Calculated properties

PET-OMAD-S+D3(BJ) (machine-learned potential) gives β-Si$_{3}$N$_{4}$ ((11$\bar{2}$0) in-plane biaxial strain of +3%, no out-of-plane cell relaxation) a strain energy of 31.55 meV per atom and a direction-averaged in-plane stress σ$_{ip}$ (positive for tension) of 15.30 GPa.